Simulation summary

Formula  Space group  Case  Functional  Remark  Result  expt.
Al4InSb5  Imm2, #44  -  PET-OMat-S (machine-learned potential)  -  incompressibility 45 GPa  -
Bi2CaMn (100)  P4/nmm, #129  9.1 Å slab  DFT-r2SCAN  not the ground state  net spin moment 0.99 μB/atom  -
MoO6W  Pm, #6  2D slab, 1-layer  rev-vdW-DF2  doubtful  IP 8.40 eV  -
Hg4S2SeTe  Pm, #6  -  DFT-PBEsol  -  crystal density 7.817 g/cm3; average distance from each atom to its closest neighbor 2.590 Å; a-axis length 7.059 Å; b 4.313 Å; cell parameter along the c axis 7.488 Å; conventional unit-cell parameter β 90.13 deg  -
BeCdSe3Zn (11-20)  P3m1, #156  4.0 Å slab  DFT-PBEsol  -  surface formation energy 0.26 J m⁻²  -
MgZnO2  Cm  neutral Cu interstitial, 32-atom cell, from the pure elements  MACE-MPA-0 (machine-learned potential)  -  formation enthalpy 3.19 eV  -
TaW6  Fmmm, #69  -  DFT-r2SCAN  -  cell volume per atom 16.2 Å³/atom  -
Hf2S3Se3Zr  -  2D slab  DFT-HSE06  -  IP 6.27 eV  -
Hf3SSe5  R3, #146  2D slab, 1-layer  optB88-vdW  -  IP 6.01 eV  -
1T-HfS2  P-3m1, #164  2D slab, N = 4 layers  HSE06@PBE  -  IP 6.85 eV  -
TiO2  Pnma  F substituting for O (3-fold site), 6.25% F  DFT-PBEsol  -  calculated largest gap near EF 2.905 eV; calculated highest occupied to lowest unoccupied eigenvalue gap 0.000 eV  undoped TiO2 (anatase, I41/amd): band gap = 3.23 eV
Fe4MnNi8PdPt2  Fmm2, #42  -  DFT (LDA)  -  density of states N(E) averaged over approximately EF ± 0.4 eV 1.021 states/eV per atom; spin polarization near the Fermi level -39.11 %; largest local magnetic moment (spin contribution) 2.939 μB  -